Simulation summary

a t-HfO₂ (100) slab in vacuum (P42/nmc, 16 cation layers) (Miller indices referred to a 3.6 × 3.6 × 5.2 Å cell, clean surface) was studied in LDA on r2SCAN+rVV10 geometries (remark: not checked against measurements), where its surface formation energy (mean of both faces) equals 1.59 J m⁻², its E_rel (reference: bulk monoclinic P21/c) equals 342.2 meV per cation, its E(parent bulk) − E(monoclinic P21/c bulk) equals 114.6 meV per cation and its unsigned vacuum potential jump ΔV_vac between opposite faces equals 0.00 eV.
a free-standing (010) slab of monoclinic (P21/c) ZrO₂ with 6 cation layers (ε_xx = ε_yy = -3%, clean slab) was studied in r2SCAN+rVV10 (remark: not checked against measurements), where its surface formation energy (mean of both faces, relative to the equally strained crystal) equals 1.65 J m⁻², its energy relative to the unstrained bulk monoclinic (P21/c) phase equals 480.0 meV per cation, its energy of the equally strained parent crystal relative to the unstrained bulk monoclinic (P21/c) phase equals 48.2 meV per cation and its unsigned vacuum potential jump ΔV_vac between opposite faces equals 0.00 eV.